First-principles data

formula & symmetry & system & functional & result \\
\hline
Mg$_2$SnSiN$_4$ & #82 & - & PET-OMAD-S+D3(BJ) (machine-learned potential) & shear modulus (Hill average) 63.46 GPa; Young's modulus (Hill average) 167.4 GPa; elastic constant C11 223.4 GPa; elastic constant C12 103.4 GPa; elastic constant C13 140.0 GPa; elastic constant C33 173.8 GPa \\
rutile-type cobalt difluoride & - & biaxially strained by +1.6% in the (001) plane, cell otherwise fixed & GGA-PBEsol & magnetic moment 1.00 μB/atom \\
Ti$_6$AlSiC$_4$ & #187 & (0001) biaxial strain, ε = +1% & GGA-PBEsol & energy relative to the unstrained cell 2.986 meV/atom; mean in-plane stress, positive in tension 4.018 GPa \\
Ca$_3$ZnF$_8$ & #65 & - & GGA-PBEsol & density 3.193 g/cm³; mean distance to the nearest neighbour 2.127 Å; lattice constant a 7.116 Å; lattice constant b 7.163 Å; lattice constant c 6.888 Å; mean distance from the Ca site to its 6 nearest neighbours 2.249 Å \\
Cu2SbNi3O8 & P63mc & - & PBE+U & magnetic moment 0.21 μB/atom \\
CoAl$_3$ & #221 & - & SevenNet-l3i5 (machine-learned potential) & bulk modulus 128 GPa \\
InAlO3 & P63/mmc & - & MACE-MPA-0 (machine-learned potential) & lowest optical phonon at the zone centre (negative if imaginary) 91.36 cm⁻¹ \\
BePb$_4$SSe$_4$ & #107 & at 4.5 GPa & rev-vdW-DF2 & volume 24.5 Å³/atom \\
Al$_2$GeSiO$_7$ & #8 & (001) biaxial strain, ε = -0.5% & GGA-PBE & energy relative to the unstrained cell 0.437 meV/atom; mean in-plane stress, positive in tension -1.286 GPa \\
ScBN$_2$ & #123 & - & DFT-LDA & volume 8.9 Å³/atom \\
Cu3Al5 & Pm & +2% uniaxial strain along [100] & GGA-PBE & volume 14.6 Å³/atom \\
Zn$_2$SnGeO$_6$ & #146 & - & HSE06@PBE & theoretical smallest direct gap 3.446 eV \\